Calculated properties

At the DFT (r2SCAN) level, 2D SnS (monolayer, SnS prototype) (at -2% strain along the armchair axis with the other axis held, in a form that is relaxed from a start with the two planes slid opposite ways, and the metals close together between the chalcogens, on the polar form's lattice) (remark: not checked against measurements) shows a relative energy E$_{rel}$ with the polar configuration as reference of 371.76 meV per 4-atom cell.

At the DFT (r2SCAN) level, the SnS-type monolayer PbGeSe$_2$ with Ge and Se in the upper half and Pb and Se in the lower half (nonpolar reference, at the polar phase's lattice) (remark: not checked against measurements) shows a relative energy E$_{rel}$ with the polar configuration as reference of 269.48 meV per 4-atom cell.

At the HSE06 on r²SCAN+rVV10 geometries level, the SnS-type SiSe monolayer (nonpolar reference, at the polar phase's lattice) (remark: not checked against measurements) shows a relative energy E$_{rel}$ with the polar configuration as reference of 1144.61 meV per 4-atom cell.

According to r²SCAN+rVV10, the SnS-type GeS monolayer (at +4% strain along the armchair axis with the other axis held, in a form that is relaxed from a start with the two planes slid opposite ways, and the metals close together between the chalcogens, on the polar form's lattice) (remark: not checked against measurements) has a relative energy E$_{rel}$ with the polar configuration as reference of 80.09 meV per 4-atom cell.